We ran HSE06 on MgTeO4 (P2/c) and found that its computed band gap is 3.79 eV. When ZnBe3Te4 (I-42m, #121) is calculated with HSE06, the computed band gap is 2.72 eV.